Computed values

Formula	Space group	Case	Functional	Remark	Result
monoclinic HfO2	P21/c	Rh on Hf's site, net spin 1 μB at charge -2 and 0 μB at charge -3, in a metastable form at charge -3	r2SCAN	a lower electronic state was found; one vibration describes it poorly; such barriers missed their lab check, and real ones can be far lower	classical capture barrier from the configuration-coordinate curves (electron capture at charge -2) 0.24 eV; Marcus capture barrier (electron capture at charge -2) 0.13 eV
wurtzite GaN	P63mc	Li on Ga's site next to a vacancy of N, net spin 1 μB at charge 0 and 0 μB at charge -1, in a metastable form at charge -1	HISS	one charge is never the lowest (negative U); from an extrapolated curve; such barriers missed their lab check, and real ones can be far lower	classical capture barrier from the configuration-coordinate curves (hole capture at charge -1) 0.13 eV
4H-silicon carbide	P6_3mc	silicon–carbon divacancy, on the hexagonal site of Si and the quasi-cubic site of C, net spin 1 μB at charge +1 and 2 μB at charge 0	HISS	the spin is unsure; may be a broken-symmetry spin state; such barriers missed their lab check, and real ones can be far lower	classical capture barrier from the configuration-coordinate curves (hole capture at charge 0) 1.38 eV; Marcus capture barrier (hole capture at charge 0) 1.36 eV
AlN (aluminum nitride)	-	nitrogen vacancy, net spin 0 μB at charge +1 and 1 μB at charge 0	HSE06	the carrier changes its orbital on the way; from an extrapolated curve; such barriers missed their lab check, and real ones can be far lower	classical capture barrier from the configuration-coordinate curves (electron capture at charge +1) 0.05 eV